DFT results

Calculations on a substitutional Cu impurity at the Ni site in AlNiRuTi [F4̄3m] (substitution level 1/8) with rev-vdW-DF2 (remark: doubtful: it includes the strain energy of another functional's geometry) yield a ΔE_sub of 0.8 eV.